DFT results

When solid Ta(C5Me5)(C7H7) (C7H7 has SMILES C1=CC=C[CH-]C=C1) (molecular crystal, space group Pnma, 4 formula units per primitive cell, an ordered model of a disordered crystal) is calculated with rev-vdW-DF2 (remark: this method missed its lab check on differences between like compounds; this functional's sublimation energies depend on the pseudopotentials), the ΔE_sub (static, no vibrations) is 114.2 kJ mol⁻¹, the sublimation enthalpy at 298 K from the static energy with a −2RT correction is 109.2 kJ mol⁻¹, the intermolecular cohesive energy (molecules fixed in their crystal conformation) is 118.1 kJ mol⁻¹ and the molecular relaxation energy (gas-phase minimum minus isolated molecule at its crystal geometry) is -4.0 kJ mol⁻¹.
When solid Cu2(C8H18Si2)2(C2O4) (C8H18Si2 has SMILES C[Si](C)(C)C#C[Si](C)(C)C, C2O4 has SMILES O=C([O-])C(=O)[O-]) (molecular crystal in the C2/c structure, primitive cell of 2 formula units) is calculated with PBE0-D4//rev-vdW-DF2 (remark: the same calculation in rev-vdW-DF2 missed its lab check on differences between like compounds), the ΔE_sub (static, no vibrations) is 172.5 kJ mol⁻¹, the sublimation enthalpy at 298 K from the static energy with a −2RT correction is 167.6 kJ mol⁻¹ and the D4 vdW part of the vibrationless sublimation energy is 202.1 kJ mol⁻¹.
When solid Cu(C13H25N2)(C8H18Si2) (C13H25N2 has SMILES CC(=CC(C)=NCC(C)C)[N-]CC(C)C, C8H18Si2 has SMILES C[Si](C)(C)C#C[Si](C)(C)C) (molecular crystal in the P-1 structure, primitive cell of 2 formula units) is calculated with rev-vdW-DF2 (remark: this method missed its lab check on differences between like compounds; this functional's sublimation energies depend on the pseudopotentials), the ΔE_sub (static, no vibrations) is 145.3 kJ mol⁻¹, the heat of sublimation at 298 K is 141.6 kJ mol⁻¹, the intermolecular cohesive energy (molecules fixed in their crystal conformation) is 150.3 kJ mol⁻¹ and the molecular relaxation energy (gas-phase minimum minus isolated molecule at its crystal geometry) is -5.0 kJ mol⁻¹.
We ran rev-vdW-DF2 on the release of one mole of AlC6H16N gas from 1/2 mol of crystalline Al2(NiPr2)2H4 (molecular crystal in the C2/c structure, primitive cell of 2 formula units) (remark: this method missed its lab check on differences between like compounds; this functional's sublimation energies depend on the pseudopotentials) and found that its ΔE_sub (static, no vibrations) is 150.6 kJ mol⁻¹ and its heat of sublimation at 298 K is 143.7 kJ mol⁻¹.
When the sublimation 1/2 Mg2(thd)2(dmamp)2(s) → MgC17H33NO3(g) (crystal of discrete molecules packed in P-1, 1 f.u. in the primitive cell) is calculated with PBE0-D4//rev-vdW-DF2 (remark: the same calculation in rev-vdW-DF2 missed its lab check on differences between like compounds), the ΔE_sub (static, no vibrations) is 192.7 kJ mol⁻¹ and the sublimation enthalpy at 298 K from the static energy with a −2RT correction is 187.7 kJ mol⁻¹.
When solid Pd(C8H8NO)2 (C8H8NO has SMILES CC([O-])=Cc1ccccn1) (molecular crystal in the P21/c structure, primitive cell of 2 formula units) is calculated with r2SCAN+rVV10//rev-vdW-DF2 (remark: the same calculation in rev-vdW-DF2 missed its lab check on differences between like compounds), the ΔE_sub (static, no vibrations) is 160.9 kJ mol⁻¹ and the heat of sublimation at 298 K is 157.1 kJ mol⁻¹.
We ran r2SCAN+rVV10//rev-vdW-DF2 on solid Gd(C12H22NO2)3 (C12H22NO2 has SMILES CCC(C=C([O-])C(C)(C)C)=NCCOC) (molecular solid in P-1, primitive cell of 2 formula units, assumed to pack like the corresponding neodymium compound) (remark: the same calculation in rev-vdW-DF2 missed its lab check on differences between like compounds) and found that its ΔE_sub (static, no vibrations) is 192.4 kJ mol⁻¹ and its sublimation enthalpy at 298 K from the static energy with a −2RT correction is 187.4 kJ mol⁻¹.
When solid Zr(C5Me5)(BH4)3 (molecular crystal in the P-1 structure, primitive cell of 2 formula units) is calculated with rev-vdW-DF2 (remark: this method missed its lab check on differences between like compounds; this functional's sublimation energies depend on the pseudopotentials), the ΔE_sub (static, no vibrations) is 110.3 kJ mol⁻¹, the sublimation enthalpy at 298 K from the static energy with a −2RT correction is 105.3 kJ mol⁻¹, the intermolecular cohesive energy (molecules fixed in their crystal conformation) is 112.2 kJ mol⁻¹ and the molecular relaxation energy (gas-phase minimum minus isolated molecule at its crystal geometry) is -1.9 kJ mol⁻¹.
We ran rev-vdW-DF2 on solid C9H27B3N6 (SMILES CN(C)B1N(C)B(N(C)C)N(C)B(N(C)C)N1C) (molecular crystal in the P-1 structure, primitive cell of 2 formula units) (remark: this method missed its lab check on differences between like compounds; this functional's sublimation energies depend on the pseudopotentials) and found that its ΔE_sub (static, no vibrations) is 119.6 kJ mol⁻¹, its sublimation enthalpy at 298 K from the static energy with a −2RT correction is 114.6 kJ mol⁻¹, its intermolecular cohesive energy (molecules fixed in their crystal conformation) is 121.9 kJ mol⁻¹ and its molecular relaxation energy (gas-phase minimum minus isolated molecule at its crystal geometry) is -2.3 kJ mol⁻¹.
When solid Nb(C8H9S)5 (C8H9S has SMILES Cc1cccc(C)c1[S-]) (molecular crystal in the P-1 structure, primitive cell of 2 formula units) is calculated with r2SCAN-D4//rev-vdW-DF2 (remark: the same calculation in rev-vdW-DF2 missed its lab check on differences between like compounds), the ΔE_sub (static, no vibrations) is 200.3 kJ mol⁻¹, the sublimation enthalpy at 298 K from the static energy with a −2RT correction is 195.3 kJ mol⁻¹ and the D4 vdW part of the vibrationless sublimation energy is 150.5 kJ mol⁻¹.
We ran r2SCAN+rVV10//rev-vdW-DF2 on solid Sn(C17H31N2)Cl (C17H31N2 has SMILES CCCCC(=NC1CCCCC1)[N-]C1CCCCC1) (molecular crystal, space group Cmc21, 2 formula units per primitive cell) (remark: the same calculation in rev-vdW-DF2 missed its lab check on differences between like compounds) and found that its ΔE_sub (static, no vibrations) is 145.1 kJ mol⁻¹ and its sublimation enthalpy at 298 K from the static energy with a −2RT correction is 140.1 kJ mol⁻¹.
When solid Mo(C11H11)(allyl)(CO)2 (C11H11 has SMILES Cc1ccc(C)[c-]2cccc12) (molecular crystal in the P21/c structure, primitive cell of 4 formula units) is calculated with r2SCAN-D4//rev-vdW-DF2 (remark: the same calculation in rev-vdW-DF2 missed its lab check on differences between like compounds), the ΔE_sub (static, no vibrations) is 107.9 kJ mol⁻¹, the sublimation enthalpy at 298 K from the static energy with a −2RT correction is 103.0 kJ mol⁻¹ and the D4 vdW part of the vibrationless sublimation energy is 66.6 kJ mol⁻¹.
We ran r2SCAN-D4//rev-vdW-DF2 on the sublimation Cu4(C6H15SSi)4(s) → Cu4(C6H15SSi)4(g) (C6H15SSi has SMILES CC(C)(C)[Si](C)(C)[S-]) (molecular crystal, space group P-1, 2 formula units per primitive cell) (remark: the same calculation in rev-vdW-DF2 missed its lab check on differences between like compounds) and found that its ΔE_sub (static, no vibrations) is 180.5 kJ mol⁻¹, its sublimation enthalpy at 298 K from the static energy with a −2RT correction is 175.6 kJ mol⁻¹ and its D4 vdW part of the vibrationless sublimation energy is 137.0 kJ mol⁻¹.
We ran rev-vdW-DF2 on solid Ga(C8H19N2)Cl2 (C8H19N2 has SMILES CN(C)CC[N-]C(C)(C)C) (molecular crystal, space group P21, 2 formula units per primitive cell, hypothetical packing copied from the Al analogue) (remark: this method missed its lab check on differences between like compounds; this functional's sublimation energies depend on the pseudopotentials) and found that its ΔE_sub (static, no vibrations) is 117.6 kJ mol⁻¹, its sublimation enthalpy at 298 K from the static energy with a −2RT correction is 112.7 kJ mol⁻¹, its intermolecular cohesive energy (molecules fixed in their crystal conformation) is 122.4 kJ mol⁻¹ and its molecular relaxation energy (gas-phase minimum minus isolated molecule at its crystal geometry) is -4.7 kJ mol⁻¹.
We ran PBE0-D4//rev-vdW-DF2 on the sublimation Zn4(OtBu)4(Et)4(s) → Zn4(OtBu)4(Et)4(g) (molecular crystal, P-1, Z = 2 (primitive cell), ordered model of the disordered structure) (remark: the same calculation in rev-vdW-DF2 missed its lab check on differences between like compounds) and found that its ΔE_sub (static, no vibrations) is 117.4 kJ mol⁻¹, its sublimation enthalpy at 298 K from the static energy with a −2RT correction is 112.4 kJ mol⁻¹ and its D4 vdW part of the vibrationless sublimation energy is 143.2 kJ mol⁻¹.
When solid Ta(C5H15N2Si)2(C6F5N)Cl (C5H15N2Si has SMILES CN(C)[N-][Si](C)(C)C, C6F5N has SMILES [N-2]c1c(F)c(F)c(F)c(F)c1F) (molecular crystal in the P21/c structure, primitive cell of 4 formula units) is calculated with r2SCAN-D4//rev-vdW-DF2 (remark: the same calculation in rev-vdW-DF2 missed its lab check on differences between like compounds), the ΔE_sub (static, no vibrations) is 134.9 kJ mol⁻¹, the sublimation enthalpy at 298 K from the static energy with a −2RT correction is 130.0 kJ mol⁻¹ and the D4 vdW part of the vibrationless sublimation energy is 82.6 kJ mol⁻¹.